Simulation summary

[HISS] monoclinic HfO2 (P21/c), Zr on Hf's site next to a vacancy of O, on the O site with 3 Hf neighbours at a mean 2.08 Å, net spin 1 μB at charge +1 and 0 μB at charge 0, in a metastable form at charge 0: ΔQ in the one-dimensional configuration coordinate diagram (+1/0) = 3.11 amu^½ Å, largest atom displacement on changing charge state, +1/0 = 0.17 Å
[r²SCAN] 4H-SiC (P63mc), vacancy of Si next to a vacancy of Si, on the quasi-cubic site of Si and the quasi-cubic site of Si, net spin 2 μB at charge 0 and 3 μB at charge -1 (remark: the same atoms are lower as another defect; the spin is unsure; may be a broken-symmetry spin state): ΔQ in the one-dimensional configuration coordinate diagram (0/-1) = 0.79 amu^½ Å, largest atom displacement on changing charge state, 0/-1 = 0.09 Å
[HSE] an O vacancy near the interface of SiO2 on 4H-SiC(1-100), 1.2 Å into the amorphous SiO2 from interface 2, at a site bonded to 2 Si (remark: one site in one model; this method missed its lab check; includes rebonding): ΔQ = (Σ mi ΔR_i²)^½ between charge states +2 and 0 = 6.7 amu^½ Å
[DD-r²SCAN] hafnium zirconium oxide (HfZrO4) (Pc, monoclinic), Pt incorporated on the Hf sublattice (Pt_Hf), M_tot = 0 μ_B at q = -2, M_tot = 1 μ_B at q = -3, metastable state at q = -3 (remark: one charge is never the lowest (negative U)): ΔQ in the one-dimensional configuration coordinate diagram (-2/-3) = 2.44 amu^½ Å, largest atom displacement on changing charge state, -2/-3 = 0.28 Å
[r²SCAN] alpha-quartz SiO2, Os incorporated on the Si sublattice (Os_Si), M_tot = 2 μ_B at q = 0, M_tot = 3 μ_B at q = -1, metastable state at q = 0: ΔQ in the one-dimensional configuration coordinate diagram (0/-1) = 3.49 amu^½ Å, largest atom displacement on changing charge state, 0/-1 = 0.35 Å
[HISS] cubic diamond (C), Ru at a substitutional site (Ru_C), total magnetic moment 0 μB for q = 0 and 1 μB for q = -1: ΔQ in the one-dimensional configuration coordinate diagram (0/-1) = 1.60 amu^½ Å, largest atom displacement on changing charge state, 0/-1 = 0.15 Å
[HISS] β-Si3N4 (P63/m), Nb on Si's site, net spin 1 μB at charge -2 and 0 μB at charge -3 (remark: one charge is never the lowest (negative U)): ΔQ in the one-dimensional configuration coordinate diagram (-2/-3) = 5.79 amu^½ Å, largest atom displacement on changing charge state, -2/-3 = 0.79 Å
[DD-r²SCAN] HfSiO4 (I41/amd, tetragonal), Si vacancy (V_Si), M_tot = 1 μ_B at q = -1, M_tot = 2 μ_B at q = -2, metastable state at q = -2 (remark: one charge is never the lowest (negative U)): ΔQ in the one-dimensional configuration coordinate diagram (-1/-2) = 3.71 amu^½ Å, largest atom displacement on changing charge state, -1/-2 = 0.17 Å